Calculated properties

| formula | symmetry | theory | result |
|---|---|---|---|
| Ga4SrO7 | C2/c | Boltzmann equation in r²SCAN | proportion of κL due to wave-like phonon tunnelling at room temperature (Boltzmann equation, r2SCAN) 8.82 %; κL anisotropy (max/min) at room temperature from the r²SCAN phonon BTE 1.67; lattice contribution to the thermal conductivity along the least conducting axis at room temperature, calculated by solving the BTE with the r²SCAN functional 3.84 W/(m·K); average phonon linewidth-to-frequency ratio at room temperature from the Boltzmann transport equation with r2SCAN 1.71 %; average lattice thermal conductivity at room temperature (r2SCAN) 4.87 W/(m·K) |
| chalcopyrite Ga2AsP | I-42d | r2SCAN meta-GGA | cell volume per atom 21.4 A^3/atom |